Calculations on tetragonal Pt4NiHg (space group No. 123) (constrained to the Pt4NiZn lattice) with HSE06 hybrid DFT yield a density of states within about 0.2 eV of the Fermi level of 0.351 states/eV per atom, a spin polarisation near the Fermi level of -18.16 % and a largest spin moment on one atom of 1.209 μB.

Calculations on orthorhombic Fe5Ge (space group No. 65) with DFT (PBEsol) (remark: doubtful: it relaxed to a cell whose proportions differ from the given one's by over 8%) yield a density of states within about 0.2 eV of the Fermi level of 1.006 states/eV per atom, a spin polarisation near the Fermi level of -5.52 % and a largest spin moment on one atom of 2.259 μB.

Calculations on α-molybdenum diboride (space group No. 191) with r2SCAN meta-GGA yield a density of states within about 0.2 eV of the Fermi level of 0.475 states/eV per atom, a mean Fermi velocity of 6.722 10⁵ m/s, a shear modulus (Hill average) of 172.5 GPa, a Young's modulus (Hill average) of 437.3 GPa, an elastic constant C11 of 622.1 GPa and an elastic constant C12 of 130.2 GPa. As measured, MoB2 (phase not stated) has a Young's modulus of 569 GPa.

With DFT (PBEsol), we obtain for Ti2CoCuAl4 (space group R-3m) (-0.5% biaxial strain in the (11-20) plane) a density of states within about 0.2 eV of the Fermi level of 0.824 states/eV per atom, an energy relative to the unstrained cell of 0.367 meV/atom and a mean in-plane stress, positive in tension of -0.863 GPa.

Calculations on tetragonal SrAu5Zn (space group No. 119) (at p = 10 GPa) with TM (remark: doubtful) yield a density of states within about 0.2 eV of the Fermi level of 0.417 states/eV per atom.

With MS2, we obtain for tetragonal GeC (germanium carbide) (space group No. 115) (constrained to the SiC lattice) a density of states within about 0.2 eV of the Fermi level of 0.273 states/eV per atom.

With DFT-LDA, we obtain for TiNi2Ga (space group P4/mmm) a density of states within about 0.2 eV of the Fermi level of 0.812 states/eV per atom and a mean Fermi velocity of 2.617 10⁵ m/s.

Calculations on cubic Be5Fe (space group No. 216) (-3% uniaxial deformation along [001]) with TM yield a density of states within about 0.2 eV of the Fermi level of 0.499 states/eV per atom, a spin polarisation near the Fermi level of -64.51 %, a largest spin moment on one atom of 1.441 μB, an energy relative to the unstrained cell of 5.849 meV/atom and a uniaxial stress, positive in tension of -7.795 GPa.

With WC, we obtain for hexagonal SiGe2 (space group No. 180) a density of states within about 0.2 eV of the Fermi level of 0.417 states/eV per atom.

With HSE06 hybrid DFT, we obtain for tetragonal Ca2Au3As4 (space group No. 99) a density of states within about 0.2 eV of the Fermi level of 0.299 states/eV per atom.

Calculations on monoclinic Hf2TiSe4Te2 (space group No. 12) with r2SCAN-L yield a density of states within about 0.2 eV of the Fermi level of 0.247 states/eV per atom.

Calculations on SbGa4NAs4 (space group R3m) with WC yield a density of states within about 0.2 eV of the Fermi level of 0.028 states/eV per atom.